GaAlSbAs (Pm) by PBE+D3(BJ) => calculated band gap 0.2 eV